Calculated properties

HSE06 hybrid DFT predicts that interstitial C next to interstitial O in 4H-SiC (space group P63mc) (net spin 0 μB at charge +2 and 1 μB at charge +1) has a (1+/2+) double donor level above the valence band of 1.14 eV and a (1+/2+) double donor level below the conduction band of 2.00 eV.